Computed values

* Sc3SbSe2 (space group C2/c, #15), S-on-Se substitution (site 1 of 2), substitution level 1/12: r²SCAN lattice parameter along the a axis 6.858 Å, lattice parameter b 11.89 Å, unit-cell edge length c 6.845 Å, mean dopant-site bond length (CN = 6) 2.572 Å, atomic volume change ΔΩ/Ω0 -0.479 %
* Al2SSe2 (space group I41md): r²SCAN lattice parameter along the a axis 6.983 Å, unit-cell edge length c 11.22 Å
* RhNbZr2 (space group P4/mmm, #123): r²SCAN lattice parameter along the a axis 3.315 Å, unit-cell edge length c 6.879 Å, mass density 8.308 g cm⁻³, avg. NN distance rNN 2.882 Å, minimum interatomic distance 2.856 Å
* H2MnPCO6 (space group C2/m, #12), Pt-on-Mn substitution, substitution level 1/4: HSE lattice parameter along the a axis 6.140 Å, lattice parameter b 15.11 Å, unit-cell edge length c 5.513 Å, mean dopant-site bond length (CN = 6) 2.282 Å, atomic volume change ΔΩ/Ω0 1.303 %